Calculated properties

According to r²SCAN+rVV10, ordered AlSb0.8P0.2 in P21 has a formation energy of -0.31 eV per atom.
At the r²SCAN level, Fe6NiRh4Ga in I-4m2 shows a formation energy of -0.27 eV per atom.
At the r²SCAN level, La2WO5 in P2/m shows a formation energy of -3.21 eV per atom.
According to optB86b-vdW, Ag3RuS8 in R-3 has a formation energy of -0.19 eV per atom.
At the r²SCAN+rVV10 level, GaTiSbO6 in Fdd2 shows a formation energy of -2.38 eV per atom.
At the r²SCAN level, RuIrSn6 in P-1 shows a formation energy of -0.14 eV per atom.
According to r²SCAN+U, AlVO3 in R-3 has a formation energy of -2.93 eV per atom.
At the r²SCAN level, chalcopyrite AgGaTe2 shows a formation energy of -0.34 eV per atom. When it is measured, the formation enthalpy is -140.2 kJ/mol.
At the r²SCAN level, CrTa2S2 in I4/mmm shows a formation energy of -0.63 eV per atom.
According to r²SCAN, ZnAl2S4 in Cmc21 has a formation energy of -1.11 eV per atom.
At the r²SCAN level, NbGe3 in P42/mnm shows a formation energy of 0.04 eV per atom.
According to r²SCAN, Ga2AlB3 in P-3 has a formation energy of 0.07 eV per atom.
At the r²SCAN level, Ti2SiO6 in P-1 shows a formation energy of -3.19 eV per atom.
According to r²SCAN+rVV10, W3Se5S5 in P1 has a formation energy of -0.58 eV per atom.
According to r²SCAN, PdSi3 in Cmcm (spin-unpolarized) has a formation energy of -0.20 eV per atom.
At the r²SCAN+U level, CuCoO2 in Pca21 shows a formation energy of -0.82 eV per atom.